SrMg2Al2N4 (strontium magnesium aluminum nitride) [Cm, monoclinic] by r2SCAN => refractive index nb (E ∥ b) 2.162, refractive index n for polarisation along θ = 31° from z, φ = 180° from x 2.208, refractive index n for polarisation along θ = 59° from z, φ = 0° from x 2.226
Ac4AuS7 [C2/m], 197Au Mössbauer spectrum by r2SCAN+rVV10 => quadrupole splitting ΔEQ of Au 3.77 mm/s, main component Vzz of the EFG tensor at Au 31.7 ×10²¹ V/m², (Vxx − Vyy)/Vzz at the Au site 0.88
AuInSnS3 (gold indium tin sulfide) [Cmcm, orthorhombic] by r2SCAN+SOC (remark: The undoped crystal's own electrons and holes change the coefficient by 10 μV/K or more up to 10¹⁸ per cm³ at 900 K, and the second set's often at heavier doping and lower temperature too. Those values hang on the gap, and on giving electrons and holes the same relaxation time. r2SCAN usually makes a gap too narrow. HSE06 gives these bands a gap of 1.26 eV) => intrinsic Seebeck coefficient at 900 K -9 μV/K
Ba2Mg4AuGe3 (barium magnesium gold germanide) [P-4m2, tetragonal] by r2SCAN => abs(CQ) for Au 455 MHz, highest-frequency Au NQR line 228 MHz
double perovskite Pr2MgIrO6 by r2SCAN => abs(CQ) for Ir 565 MHz, highest-frequency Ir NQR line 284 MHz
LaIr4Si2 (lanthanum iridium silicide) [P4_2/mnm, tetragonal], 193Ir Mössbauer parameters by r2SCAN => quadrupole splitting ΔEQ of Ir -1.92 mm/s, main component Vzz of the EFG tensor at Ir -12.4 ×10²¹ V/m², (Vxx − Vyy)/Vzz at the Ir site 0.23
C32H32N2O2 [P-1, triclinic] by r2SCAN+rVV10 shifted to the HSE06 gap => direct absorption coefficient at 589 nm 16 per μm
TiN contact to InGaP2(001) by r2SCAN with HSE06 band edges (remark: this method failed a lab check: a barrier's change between two contacts on one III–V crystal; this method failed a lab check: a barrier's change between two nitrides or other such compounds on Si or Ge) => hole Schottky barrier 0.68 eV
TiV4Cr intermetallic [P2_1/m, monoclinic] by r2SCAN+SOC => magnetocrystalline anisotropy K 0.059 MJ/m³, magnetic anisotropy energy (MAE) 0.0063 meV per magnetic atom
AgMo(SO4)2 [C2/m, monoclinic] by r2SCAN+U => calculated energy band gap 4.0 eV
Pa-3 PtAs2(100) on F-43m GaSb(100) by r2SCAN+rVV10 with HSE06 band edges => valence band lineup (PtAs2 measured from GaSb) -0.12 eV
CuIrS2 (copper iridium sulfide) [R-3m, rhombohedral] by r2SCAN => abs(CQ) for Ir 271 MHz, highest-frequency Ir NQR line 136 MHz
Co2Ni6Ir intermetallic [C2/m, monoclinic] by r2SCAN => abs(CQ) for Ir 85.0 MHz, highest-frequency Ir NQR line 45.7 MHz
AuInI4 (gold indium iodide) [I-4, tetragonal] by r2SCAN+rVV10 => main component Vzz of the EFG tensor at Au 0.48 ×10²¹ V/m², (Vxx − Vyy)/Vzz at the Au site 0.00, abs(CQ) for Au 6.30 MHz, highest-frequency Au NQR line 3.15 MHz
ordered Mg0.75Zn0.25O [Cm, monoclinic] by r2SCAN => Mg rms displacement from equilibrium along a, ⟨u_a²⟩^(1/2), at 298 K 0.080 Å, Mg rms displacement from equilibrium along b, ⟨u_b²⟩^(1/2), at 298 K 0.074 Å, rms displacement of Mg along c at 298 K 0.075 Å, Zn rms displacement from equilibrium along a, ⟨u_a²⟩^(1/2), at 298 K 0.081 Å, Zn rms displacement from equilibrium along b, ⟨u_b²⟩^(1/2), at 298 K 0.081 Å, rms displacement of Zn along c at 298 K 0.079 Å
HgCd5O6 (mercury cadmium oxide) [C2/m, monoclinic] by r2SCAN => Hg rms displacement from equilibrium along a, ⟨u_a²⟩^(1/2), at 298 K 0.084 Å, Hg rms displacement from equilibrium along b, ⟨u_b²⟩^(1/2), at 298 K 0.082 Å, rms displacement of Hg along c at 298 K 0.085 Å, Cd rms displacement from equilibrium along a, ⟨u_a²⟩^(1/2), at 298 K 0.082 Å, Cd rms displacement from equilibrium along b, ⟨u_b²⟩^(1/2), at 298 K 0.080 Å, rms displacement of Cd along c at 298 K 0.082 Å